Simulation summary

Task: estimate the PBEsol0 result for Sn<sub>2</sub>Ti<sub>2</sub>Te<sub>3</sub>SSe<sub>4</sub> (space group P1) (+3.6% shear strain between [010] and [001]).
Answer: calculated smallest direct gap 1.741 eV